{"compound": "Ge3N2O3", "space_group": "Cmcm", "method": "MACE-MPA-0+D3(BJ) (machine-learned potential)", "ΔEf [eV atom⁻¹]": -1.03}
{"compound": "zinc blende CdO(110)", "system": "3.6 Å film", "method": "PBE", "CBM depth below vacuum [eV]": 4.64}
{"compound": "gallium aluminum arsenide GaAl4As5", "space_group": "I-4", "system": "(100) surface plane, 4.5 Å film", "method": "PBE+D3", "remark": "doubtful: it includes the strain energy of another functional's geometry", "surface energy γ [J m-2]": 1.35}
{"compound": "LuNiBi intermetallic", "space_group": "I-4m2", "system": "under -1% of biaxial strain in the (001) plane", "method": "TPSS", "calculated energy of the lowest unoccupied state relative to the highest occupied state [eV]": 0.000}
{"compound": "AuCuSn2 intermetallic", "space_group": "P-3m1", "system": "(10-10) surface plane, 11.0 Å film", "method": "PBE+D3", "WF [eV]": 4.31}
{"compound": "TiNbGa2 intermetallic", "space_group": "Pmmm", "method": "PW91", "remark": "doubtful: it includes the strain energy of another functional's geometry", "ΔEf [eV atom⁻¹]": -0.33}
{"compound": "In3Al2P4As", "space_group": "R3m", "method": "LDA", "mean atomic volume [Å^3/atom]": 23.3}
{"compound": "cobalt silicide Co3Si", "space_group": "P6_3/mmc", "system": "(0001) surface plane, 7.9 Å film", "method": "PBEsol", "electronic density of states near the Fermi level (within about 0.2 eV) [states/eV per atom]": 1.337, "spin polarisation near the Fermi level [%]": -71.56, "largest local magnetic moment (spin contribution) [μ_B]": 1.383}
{"compound": "hafnium oxide HfO2", "space_group": "Pca2_1", "system": "(100) surface plane, 5.3 Å film", "method": "PBE", "surface energy γ [J m-2]": 1.15}
{"compound": "GeSb2Se4", "system": "neutral germanium on the selenium site (Ge_Se) (site 4 of 4) in a sheet, 28-atom cell, from the pure elements", "method": "vdW-DF2", "remark": "doubtful: it includes the strain energy of another functional's geometry", "E_f [eV]": 1.34}
{"compound": "niobium nitride NbN", "space_group": "I4_1md", "system": "(110) surface plane, 4.1 Å film", "method": "PBEsol", "remark": "doubtful: it includes the strain energy of another functional's geometry", "surface energy γ [J m-2]": 2.93}
{"compound": "Cd2HgTe3", "space_group": "I-4m2", "system": "neutral Te vacancy (next to 2 Cd and 2 Hg), 30-atom cell, from the pure elements", "method": "PBEsol", "E_f [eV]": 1.82}
{"compound": "MoW3GeSi7", "space_group": "Amm2", "method": "PBE", "length of lattice vector a [Å]": 3.241, "b-axis length [Å]": 6.488, "unit-cell parameter c [Å]": 15.83}
{"compound": "silver vanadium oxide Ag3VO4", "space_group": "C2/c", "method": "PBE", "remark": "doubtful: it includes the strain energy of another functional's geometry", "ΔEf [eV atom⁻¹]": -1.12}
{"compound": "BAs", "space_group": "P6_3/mmc", "system": "sheet, 1 layer", "method": "rVV10", "CBM depth below vacuum [eV]": 4.20}
{"compound": "D022 Pd3Nb", "space_group": "I4/mmm", "system": "neutral vacant niobium site (Va_Nb), 36-atom cell", "method": "r2SCAN", "electronic density of states near the Fermi level (within about 0.4 eV) [states/eV per atom]": 0.520}